Relaxed structures from a DFT study of Be on Al's site at the As core of the 90° Shockley partial in AlAs (F-43m)

They can include metastable forms and reference structures, such as a clean host or a free molecule. Learned potentials proposed many of the starting structures, and made any amorphous part.

The defect in the dipole's cell (Al287As288Be, charge -1), relaxed in r2SCAN:
576
Lattice="19.6482 -19.728 0.0167 22.0094 19.728 -0.0284 0 0 16.0645" pbc="T T T"
Al 22.728 -16.025 0.011
Al 18.002 -12.734 0.009
As 10.989 -10.268 0.021
As 17.978 -10.269 0.007
Al 20.301 -9.45 0.005
As 20.343 -6.987 0.006
As 27.232 -7.002 0.003
Al 22.663 -6.159 0.003
Al 29.541 -6.208 0.022
Al 8.611 -6.124 0.017
As 8.517 -3.667 0.017
As 22.798 -3.696 0.001
As 29.613 -3.746 0.017
Al 3.808 -2.863 0.008
Al 18.216 -2.868 0.001
As 18.59 -0.426 -0.005
Al 1.09 0.416 0.011
Al 7.927 0.401 0.037
As 35.472 2.833 0.002
As 21.204 2.876 -0.004
Al 23.535 3.713 -0.006
Al 16.692 3.757 0
As 30.659 6.094 0.033
As 16.757 6.199 0.008
As 23.641 6.173 0
Al 19.053 7.004 0.002
Al 25.973 6.986 0.004
Al 32.988 6.965 -0.003
As 12.154 9.419 -0.01
As 19.066 9.456 0.007
As 26.002 9.452 0.001
Al 14.456 10.218 0.03
Al 21.367 10.284 -0.003
Al 28.331 10.277 0.011
As 21.32 12.744 -0.008
As 28.299 12.744 -0.006
Al 16.709 13.5 -0.006
Al 23.627 13.568 -0.012
As 23.506 16.027 -0.026
As 3.429 -0.417 0.07
Al 30.678 3.595 0.053
As 14.426 12.662 0.075
Al 31.925 -2.967 0.217
Al 13.981 0.614 0.252
As 32.466 -0.551 0.601
Al 11.655 0.603 1.359
As 34.73 -0.603 1.724
As 12.26 -3.575 1.858
As 28.858 -0.473 1.944
Al 24.385 0.427 1.936
As 10.971 2.93 1.92
As 16.971 -16.843 2.008
Al 19.283 -16.017 2.015
As 19.171 -13.558 2.014
As 26.064 -13.527 1.99
Al 14.474 -12.763 2.017
Al 21.483 -12.738 2.013
As 14.476 -10.278 2.013
As 21.451 -10.278 2.011
As 28.337 -10.279 1.997
Al 30.652 -9.524 2.01
Al 9.83 -9.401 2.033
Al 16.812 -9.448 2.016
Al 23.759 -9.449 2.011
As 30.641 -7.091 2.016
As 16.858 -6.977 2.021
As 23.791 -6.992 2.009
As 9.842 -6.906 2.022
Al 19.196 -6.159 2.015
Al 26.101 -6.184 2.007
Al 12.193 -6.06 1.952
As 5.027 -3.67 2.025
As 19.336 -3.696 2.02
As 26.201 -3.723 2.001
Al 35.131 -3.024 2.006
Al 21.677 -2.859 2.005
Al 28.51 -2.929 2.012
Al 14.705 -2.815 1.986
As 22.032 -0.409 1.99
Al 17.554 0.409 2.034
Al 39.295 0.429 1.955
As 4.224 2.869 1.998
As 17.774 2.87 2.008
As 24.705 2.878 1.993
Al 34.192 3.578 2.009
Al 20.077 3.705 2.009
Al 27.076 3.677 1.997
Al 6.488 3.753 1.962
Al 13.238 3.793 1.971
As 27.148 6.148 2.009
As 34.148 6.081 2
As 13.297 6.228 2.006
As 20.182 6.165 2.01
Al 29.498 6.95 2.042
Al 8.714 7.008 1.957
Al 15.605 6.987 2.016
Al 22.492 6.999 2.009
As 15.611 9.43 2.034
As 29.518 9.441 2.019
As 22.523 9.462 2.007
Al 17.905 10.258 2.014
Al 24.841 10.29 2.007
As 17.86 12.712 2.011
As 24.809 12.755 2
Al 20.149 13.552 2
Al 27.131 13.593 2.004
As 20.027 16.01 1.981
Al 22.314 16.851 1.979
As 21.971 19.305 1.979
Al 32.928 -6.294 2.119
Al 7.354 -2.791 2.059
As 15.278 -0.421 2.065
Al 4.637 0.422 2.053
As 31.769 2.774 2.149
As 7.018 -0.343 2.178
As 32.878 -3.86 2.251
Al 31.121 0.38 2.415
As 11.799 -0.388 3.677
Al 11.202 -2.759 3.928
As 38.098 -0.421 3.913
Al 27.719 0.416 3.899
Al 35.71 0.411 3.858
Al 9.866 3.78 3.949
As 20.439 -16.852 4.021
Al 22.74 -16.026 4.026
As 15.675 -13.567 4.021
As 22.628 -13.569 4.021
Al 18.002 -12.741 4.021
Al 24.927 -12.745 4.014
As 10.992 -10.275 4.034
As 17.98 -10.278 4.02
As 24.885 -10.292 4.016
Al 20.302 -9.456 4.019
Al 27.189 -9.496 4.009
Al 13.316 -9.401 4.013
As 27.186 -7.056 4.016
As 20.346 -6.994 4.018
As 13.339 -6.909 3.993
Al 29.502 -6.338 4.024
Al 22.662 -6.162 4.015
Al 15.699 -6.122 4.027
Al 8.684 -6.007 4.034
As 29.492 -3.919 4.008
As 36.269 -3.766 4.036
As 15.806 -3.654 4.036
As 22.793 -3.702 4.012
As 8.713 -3.49 4.038
Al 3.787 -2.873 4.022
Al 18.191 -2.851 4.024
Al 25.113 -2.877 4.006
As 3.434 -0.421 4.014
As 25.414 -0.422 3.98
Al 1.111 0.421 3.992
Al 14.096 0.391 4.038
Al 20.931 0.422 4.03
As 28.22 2.841 4.034
As 14.328 2.864 3.966
As 21.218 2.876 4.014
As 35.446 2.857 4.003
As 7.564 3.012 3.996
Al 16.627 3.686 4.008
Al 23.549 3.709 4.005
Al 37.787 3.696 3.982
As 16.724 6.146 4.022
As 9.858 6.227 3.96
As 23.655 6.175 4.012
Al 12.156 7.014 4.009
Al 19.027 6.974 4.016
Al 25.986 6.999 4.014
Al 32.993 6.958 4.015
As 19.052 9.431 4.017
As 12.148 9.451 4.018
As 26.025 9.473 4.012
Al 14.462 10.212 4.046
Al 21.354 10.27 4.015
Al 28.358 10.316 4.019
As 21.311 12.731 4.007
As 28.361 12.806 4.006
Al 16.713 13.506 4.028
Al 23.617 13.559 4.004
As 23.491 16.017 3.99
Al 18.867 16.854 3.98
As 18.588 -0.409 4.082
Al 30.633 3.617 4.143
As 30.652 6.104 4.081
As 14.441 12.647 4.087
Al 31.705 -3.044 4.263
Al 8.043 0.611 4.271
As 31.202 -0.624 4.779
Al 10.365 0.602 5.381
As 28.896 -0.616 5.781
As 34.805 -0.479 5.92
Al 39.287 0.42 5.929
As 10.981 2.935 5.937
As 16.952 -16.852 6.022
Al 19.273 -16.027 6.028
As 19.163 -13.566 6.032
As 26.062 -13.527 6.037
Al 14.511 -12.725 6.03
Al 21.477 -12.746 6.03
As 14.491 -10.252 6.019
As 21.444 -10.285 6.029
As 28.338 -10.279 6.019
Al 23.751 -9.459 6.022
Al 30.647 -9.504 6.045
Al 9.832 -9.403 6.042
Al 16.826 -9.44 6.027
As 16.871 -6.977 6.021
As 23.777 -7.004 6.026
As 9.842 -6.909 6.038
Al 19.206 -6.16 6.025
Al 26.088 -6.213 6.026
Al 12.19 -6.06 6.022
As 26.165 -3.761 6.024
As 5.004 -3.702 6.022
As 19.346 -3.701 6.021
As 12.251 -3.571 6.022
Al 28.476 -3.036 6.007
Al 21.686 -2.864 6.023
Al 35.119 -2.943 6.033
Al 7.318 -2.808 6.028
As 22.051 -0.417 6.031
Al 24.373 0.438 6.01
As 4.214 2.874 6.024
As 17.75 2.866 6.021
As 24.689 2.888 6.023
Al 13.269 3.725 5.982
Al 20.067 3.695 6.017
Al 27.045 3.702 6.022
Al 34.274 3.691 6.049
Al 6.488 3.752 6.03
As 13.291 6.177 6.003
As 20.176 6.158 6.023
As 27.138 6.167 6.031
As 34.195 6.159 6.025
Al 8.716 7.003 5.98
Al 15.594 6.972 6.031
Al 22.489 6.989 6.019
As 22.519 9.452 6.021
As 29.513 9.461 6.036
Al 17.905 10.241 6.027
Al 24.837 10.276 6.02
As 17.87 12.691 6.025
As 24.798 12.739 6.011
Al 20.152 13.555 6.013
Al 27.119 13.57 6.009
As 20.029 16.017 5.992
Al 22.318 16.857 5.996
As 21.994 19.316 5.97
As 30.64 -7.066 6.055
Al 32.941 -6.297 6.111
Al 14.666 -2.793 6.063
As 6.744 -0.41 6.102
Al 4.468 0.412 6.061
Al 17.385 0.418 6.074
Al 29.483 6.98 6.066
As 15.607 9.42 6.052
As 32.903 -3.859 6.199
As 14.998 -0.347 6.186
As 31.943 2.828 6.176
Al 32.59 0.445 6.489
As 10.22 -0.405 7.681
Al 10.837 -2.784 7.936
Al 27.972 0.416 7.931
Al 35.954 0.397 7.886
As 20.428 -16.854 8.04
Al 22.728 -16.025 8.043
As 15.678 -13.557 8.042
As 22.631 -13.563 8.039
Al 18.004 -12.735 8.042
Al 24.921 -12.702 8.031
As 17.978 -10.269 8.04
As 24.897 -10.252 8.033
Al 27.209 -9.457 8.026
Al 13.325 -9.427 8.032
Al 20.302 -9.45 8.038
As 13.368 -6.953 8.008
As 20.344 -6.986 8.039
As 27.23 -7.003 8.036
Al 22.664 -6.159 8.036
Al 8.611 -6.124 8.049
Al 15.719 -6.147 8.032
As 36.27 -3.796 8.023
As 8.516 -3.667 8.049
As 15.856 -3.69 8.028
As 22.801 -3.695 8.034
Al 3.808 -2.863 8.04
Al 18.217 -2.868 8.034
Al 25.127 -2.863 8.028
As 18.591 -0.426 8.028
As 25.581 -0.418 7.959
As 38.259 -0.434 7.972
Al 1.088 0.416 8.044
Al 20.912 0.424 8.017
As 35.47 2.832 8.042
As 7.628 2.877 8.011
As 21.204 2.877 8.029
As 28.254 2.859 8.01
As 14.407 3.013 8.016
Al 23.536 3.713 8.03
Al 37.793 3.706 8.017
Al 9.884 3.764 7.951
Al 16.691 3.757 8.032
As 9.854 6.208 7.983
As 16.756 6.199 8.039
As 23.641 6.173 8.033
Al 12.161 6.981 8.012
Al 19.052 7.005 8.034
Al 25.973 6.987 8.041
Al 32.992 6.969 8.04
As 12.154 9.42 8.023
As 19.065 9.457 8.039
As 26.002 9.452 8.034
Al 21.366 10.285 8.029
Al 28.331 10.276 8.046
As 21.319 12.744 8.024
As 28.299 12.744 8.027
Al 16.715 13.485 8.029
Al 23.627 13.569 8.02
As 23.505 16.028 8.007
Al 18.875 16.83 8.008
As 10.99 -10.266 8.055
Al 29.54 -6.214 8.057
As 29.607 -3.748 8.055
As 3.428 -0.417 8.102
Al 7.927 0.402 8.069
Al 30.65 3.625 8.146
As 30.656 6.112 8.074
Al 14.455 10.219 8.062
As 14.425 12.665 8.11
Al 31.925 -3.015 8.271
Al 13.98 0.614 8.283
As 32.472 -0.607 8.786
Al 11.653 0.604 9.392
As 34.775 -0.614 9.783
As 12.26 -3.575 9.89
As 16.971 -16.843 10.046
Al 19.283 -16.017 10.049
As 19.171 -13.558 10.048
As 26.065 -13.527 10.023
Al 21.483 -12.738 10.046
As 14.476 -10.278 10.046
As 21.452 -10.277 10.044
As 28.337 -10.278 10.03
Al 30.652 -9.523 10.044
Al 16.812 -9.448 10.05
Al 23.759 -9.448 10.044
As 23.792 -6.991 10.043
Al 19.197 -6.159 10.048
Al 26.103 -6.183 10.042
Al 12.193 -6.06 9.985
As 26.205 -3.721 10.037
Al 21.679 -2.859 10.038
Al 14.705 -2.816 10.018
As 28.881 -0.474 9.994
As 22.037 -0.409 10.021
Al 24.393 0.427 9.974
Al 39.301 0.43 10.007
As 4.224 2.869 10.03
As 10.971 2.93 9.953
As 17.773 2.87 10.04
As 24.707 2.878 10.028
Al 20.076 3.706 10.042
Al 27.079 3.676 10.047
Al 6.488 3.753 9.995
Al 13.237 3.793 10.004
As 27.148 6.148 10.044
As 34.149 6.08 10.038
As 13.297 6.229 10.038
As 20.181 6.166 10.042
Al 8.714 7.009 9.99
Al 15.605 6.987 10.048
Al 22.492 7 10.042
As 22.522 9.463 10.04
Al 17.905 10.257 10.049
Al 24.84 10.29 10.041
As 24.808 12.755 10.032
Al 20.15 13.55 10.034
Al 27.13 13.593 10.036
As 20.029 16.008 10.02
Al 22.315 16.85 10.015
As 21.976 19.305 10.017
Al 14.475 -12.763 10.054
Al 9.83 -9.401 10.069
As 30.643 -7.089 10.051
As 16.858 -6.977 10.053
As 9.842 -6.906 10.055
As 5.027 -3.67 10.057
As 19.337 -3.696 10.052
Al 35.142 -3.045 10.051
Al 28.514 -2.928 10.06
Al 7.354 -2.791 10.091
As 15.276 -0.421 10.097
Al 4.637 0.422 10.085
Al 17.552 0.409 10.065
Al 34.194 3.577 10.063
Al 29.498 6.951 10.093
As 15.612 9.43 10.065
As 29.518 9.442 10.056
As 17.861 12.711 10.051
Al 32.931 -6.297 10.161
As 7.018 -0.343 10.21
As 31.771 2.773 10.201
As 32.883 -3.864 10.313
Al 31.117 0.388 10.583
As 11.798 -0.388 11.709
Al 24.928 -12.743 12.047
As 24.887 -10.29 12.049
Al 27.191 -9.492 12.042
Al 13.315 -9.402 12.047
As 27.192 -7.051 12.049
As 13.339 -6.91 12.026
Al 22.663 -6.161 12.048
As 29.508 -3.908 12.048
As 22.794 -3.702 12.045
Al 25.115 -2.876 12.042
Al 11.203 -2.76 11.96
As 3.436 -0.421 12.048
As 25.422 -0.422 12.015
As 38.092 -0.423 11.954
Al 1.113 0.421 12.03
Al 27.732 0.413 11.951
Al 35.696 0.401 11.958
As 14.328 2.864 11.997
As 21.217 2.876 12.045
As 35.446 2.853 12.048
As 7.564 3.012 12.029
Al 16.626 3.686 12.04
Al 23.548 3.709 12.039
Al 37.78 3.695 12.02
Al 9.866 3.781 11.982
As 9.858 6.227 11.992
As 23.655 6.175 12.044
Al 12.156 7.014 12.041
Al 19.027 6.974 12.049
Al 25.986 6.999 12.049
As 26.025 9.473 12.045
Al 21.354 10.27 12.048
As 21.311 12.73 12.041
As 28.36 12.807 12.039
Al 23.617 13.559 12.037
As 23.492 16.017 12.024
Al 18.865 16.854 12.018
As 20.439 -16.851 12.054
Al 22.741 -16.025 12.058
As 15.674 -13.568 12.055
As 22.629 -13.568 12.053
Al 18 -12.742 12.054
As 10.992 -10.277 12.068
As 17.98 -10.278 12.053
Al 20.302 -9.456 12.051
As 20.346 -6.994 12.05
Al 29.507 -6.326 12.06
Al 15.699 -6.122 12.059
Al 8.684 -6.006 12.066
As 36.268 -3.762 12.09
As 15.806 -3.655 12.069
As 8.713 -3.489 12.07
Al 3.787 -2.873 12.055
Al 18.191 -2.851 12.056
As 18.587 -0.409 12.112
Al 14.096 0.391 12.071
Al 20.93 0.422 12.06
As 28.237 2.838 12.071
As 16.724 6.146 12.053
As 30.656 6.089 12.12
Al 32.99 6.954 12.058
As 12.149 9.45 12.051
As 19.053 9.431 12.052
Al 14.463 10.208 12.08
Al 28.358 10.318 12.054
As 14.445 12.641 12.124
Al 16.713 13.511 12.068
Al 30.674 3.592 12.243
Al 31.708 -2.992 12.325
Al 8.043 0.612 12.302
As 31.282 -0.577 12.936
Al 10.366 0.601 13.414
As 28.922 -0.611 13.822
Al 28.479 -3.021 14.041
As 34.661 -0.447 13.958
Al 24.369 0.438 14.04
Al 39.283 0.418 13.967
As 10.981 2.935 13.969
Al 13.269 3.724 14.014
Al 20.066 3.694 14.049
As 13.292 6.177 14.035
Al 8.716 7.003 14.013
As 24.799 12.739 14.043
Al 20.152 13.556 14.047
Al 27.119 13.571 14.042
As 20.029 16.018 14.028
Al 22.317 16.858 14.03
As 21.992 19.316 14.004
As 16.953 -16.852 14.055
Al 19.271 -16.027 14.061
As 19.164 -13.565 14.064
As 26.062 -13.527 14.07
Al 14.5 -12.734 14.063
Al 21.477 -12.745 14.063
As 14.489 -10.258 14.051
As 21.444 -10.284 14.062
As 28.338 -10.28 14.051
Al 23.752 -9.458 14.055
Al 30.647 -9.504 14.077
Al 9.831 -9.403 14.074
Al 16.823 -9.443 14.059
As 30.64 -7.068 14.087
As 16.869 -6.979 14.053
As 23.779 -7.003 14.058
As 9.841 -6.909 14.07
Al 32.94 -6.296 14.143
Al 19.205 -6.161 14.057
Al 26.09 -6.209 14.059
Al 12.19 -6.06 14.054
As 26.169 -3.758 14.057
As 5.004 -3.701 14.055
As 19.344 -3.702 14.053
As 12.25 -3.572 14.055
Al 21.684 -2.865 14.054
Al 35.095 -2.885 14.065
Al 7.319 -2.808 14.061
Al 14.666 -2.793 14.096
As 6.745 -0.41 14.134
As 22.048 -0.418 14.06
Al 4.47 0.412 14.094
Al 17.385 0.418 14.105
As 4.215 2.874 14.056
As 17.75 2.866 14.053
As 24.689 2.887 14.053
Al 27.049 3.696 14.053
Al 34.222 3.656 14.086
Al 6.488 3.752 14.062
As 34.189 6.138 14.058
As 20.175 6.157 14.055
As 27.14 6.165 14.062
Al 15.594 6.971 14.063
Al 22.489 6.989 14.051
Al 29.488 6.976 14.098
As 15.608 9.417 14.086
As 22.519 9.452 14.053
As 29.513 9.46 14.068
Al 17.905 10.242 14.061
Al 24.837 10.277 14.052
As 17.87 12.692 14.061
As 32.905 -3.868 14.233
As 14.998 -0.347 14.219
As 31.958 2.677 14.213
Be 32.59 0.423 14.489
As 10.22 -0.405 15.715
Al 27.961 0.413 15.937
Al 35.904 0.39 15.879
As 13.368 -6.954 16.04
As 36.257 -3.781 16.044
Al 10.837 -2.784 15.969
As 25.569 -0.417 15.991
As 38.227 -0.431 15.995
Al 20.91 0.424 16.048
As 7.627 2.877 16.043
As 28.26 2.855 16.038
As 14.408 3.013 16.049
Al 37.785 3.706 16.047
Al 9.884 3.763 15.984
As 9.854 6.207 16.015
Al 12.161 6.98 16.044
Al 18.864 16.837 16.037
As 20.429 -16.854 16.071
As 15.678 -13.557 16.073
As 22.631 -13.562 16.071
Al 24.921 -12.702 16.064
As 24.898 -10.252 16.065
Al 27.209 -9.456 16.058
Al 13.323 -9.429 16.063
Al 15.718 -6.147 16.064
As 15.855 -3.69 16.06
Al 25.123 -2.861 16.057
